compound; case; theory; remark; result
a regular Hf-O bond near the interface of HfO2 on GaAs(110); 1.8 Å into the amorphous HfO2 from interface 1, the upper (110) face of GaAs against HfO2, total charge 0, reaction: Hf-O + H2 → Hf-H + H-O; RPBE; "one path at one site in one model; the reactants have a lower arrangement; not checked against measurements"; initial-state energy relative to the isolated neutral site and gas-phase H2 0.94 eV
near-interface V_O at the 4H-SiC(11-20)/SiO2 interface; 1.2 Å into the amorphous SiO2 from interface 1, total charge 0, reaction: Si-Si + H2 → Si-H + H-Si; HISS; "one path at one site in one model; not checked against measurements"; "initial-state energy relative to the isolated neutral site and gas-phase H2 0.04 eV; apparent activation energy relative to the separated neutral site and gas-phase H2 1.79 eV; FS energy referenced to the separated reactants, neutral site and gas-phase H2 -0.62 eV"
a regular Zn-O bond near the interface of amorphous Al2O3 on ZnO(11-20); 0.1 Å into the ZnO from interface 1, total charge 0, reaction: Zn-O + H2 → Zn-H + H-O; HISS; "one path at one site in one model; the reactants have a lower arrangement; not checked against measurements"; initial-state energy relative to the isolated neutral site and gas-phase H2 2.37 eV
a regular Hf-O bond near the interface of HfO2 on In-terminated InAs(001); 3.2 Å into the amorphous HfO2 from interface 1, the upper cation-terminated (001) face of InAs against HfO2, total charge 0, reaction: among the atoms of Hf-O + H2, a step that breaks In-O, In-O, O-Hf, O-Hf, Hf-O and H-H and forms In-O, In-H, O-Hf, O-H, O-Hf, Hf-O and Hf-O; RPBE; "one path at one site in one model; not checked against measurements"; "initial-state energy relative to the isolated neutral site and gas-phase H2 0.80 eV; FS energy referenced to the separated reactants, neutral site and gas-phase H2 0.99 eV"
regular gallium–oxygen bond near the interface of Al2O3 on Al0.25Ga0.75N(0001); 0.1 Å into the amorphous Al2O3 from interface 1, the Ga face, (0001), of Al0.25Ga0.75N against Al2O3, total charge 0, reaction: Ga-O + H2 → Ga-H + H-O; HISS; "one path at one site in one model; not checked against measurements"; "initial-state energy relative to the isolated neutral site and gas-phase H2 1.78 eV; apparent activation energy relative to the separated neutral site and gas-phase H2 2.61 eV; FS energy referenced to the separated reactants, neutral site and gas-phase H2 2.14 eV"
O vacancy in the vicinity of the a-SiO2/a-La2O3 interface; 5.9 Å into the amorphous SiO2 from interface 1, total charge 0, reaction: Si-Si + H2 → Si-H + H-Si; HISS; "one path at one site in one model; not checked against measurements"; "initial-state energy relative to the isolated neutral site and gas-phase H2 -0.02 eV; apparent activation energy relative to the separated neutral site and gas-phase H2 2.09 eV; FS energy referenced to the separated reactants, neutral site and gas-phase H2 -0.73 eV"
vacant O site near the boundary between non-crystalline HfO2 and non-crystalline SiO2 (model 2); 5.3 Å into the amorphous SiO2 from interface 1, total charge 0, reaction: Si-Si + H2 → Si-H + H-Si; r2SCAN+rVV10; "one path at one site in one model; not checked against measurements"; "initial-state energy relative to the isolated neutral site and gas-phase H2 -0.05 eV; apparent activation energy relative to the separated neutral site and gas-phase H2 1.75 eV; FS energy referenced to the separated reactants, neutral site and gas-phase H2 -1.21 eV"
vacant O site near the boundary between non-crystalline SiO2 and non-crystalline InGaZnO4 (model 2); 0.5 Å into the amorphous InGaZnO4 from interface 2, total charge 0, reaction: the O vacancy + H2 → 2 H on its cations; r2SCAN; "one path at one site in one model; not checked against measurements"; "initial-state energy relative to the isolated neutral site and gas-phase H2 0.35 eV; apparent activation energy relative to the separated neutral site and gas-phase H2 1.51 eV; FS energy referenced to the separated reactants, neutral site and gas-phase H2 -0.65 eV"
an O vacancy near the interface of Al2SiO5 on GaN(0001); 3.0 Å into the amorphous Al2SiO5 from interface 1, the Ga face, (0001), of GaN against Al2SiO5, total charge 0, reaction: the O vacancy + H2 → 2 H on its cations; HISS; "one path at one site in one model; may include a change elsewhere in the stack; not checked against measurements"; "initial-state energy relative to the isolated neutral site and gas-phase H2 0.39 eV; apparent activation energy relative to the separated neutral site and gas-phase H2 1.22 eV; FS energy referenced to the separated reactants, neutral site and gas-phase H2 -0.27 eV"